DFT results

Q: What does r2SCAN+rVV10 give for FeInUSe$_{3}$ (Cmcm)?
A: The magnitude of m$_{s}$(Fe) with SOC is 3.11 μB, the magnitude of m$_{s}$(U) with SOC is 2.04 μB and the total spin magnetic moment with spin-orbit coupling is 1.10 μB per formula unit.

Q: What does r2SCAN+U give for Am$_{2}$TiO$_{4}$ (I4/mmm)?
A: The magnitude of m$_{s}$(Am) with SOC is 5.72 μB, the magnitude of m$_{s}$(Ti) with SOC is 0.38 μB and the total spin magnetic moment with spin-orbit coupling is 13.67 μB per formula unit.